{"compound": "BaMgSi", "space_group": "P4/nmm", "method": "DFT-HSE06", "remark": "doubtful: it includes the strain energy of another functional's geometry", "E_form [eV atom⁻¹]": -0.45}
{"compound": "NbSnPt2Se8", "space_group": "P2/m", "method": "DFT (LDA)", "remark": "doubtful: it includes the strain energy of another functional's geometry", "E_form [eV atom⁻¹]": -0.41}
{"compound": "BaY", "space_group": "P-6m2", "method": "DFT-r2SCAN", "E_form [eV atom⁻¹]": 0.31}
{"compound": "BaAu2SiS3Se", "space_group": "P1", "method": "DFT-r2SCAN", "E_form [eV atom⁻¹]": -0.98}